S2 W1, ultrathin sheet, +3.2% uniaxial strain in its plane, at right angles to a shortest lattice vector by Stillinger-Weber (force field) => lowest optical phonon at the zone centre (negative if imaginary) 274.5 cm⁻¹
Ge1 Si3 Ti2 [C2, #5], +2.25% shear strain between [100] and [010] by DFT-LDA => density of states within about 0.2 eV of the Fermi level 0.382 states/eV per atom, energy relative to the unstrained cell 2.620 meV/atom, shear stress 2.661 GPa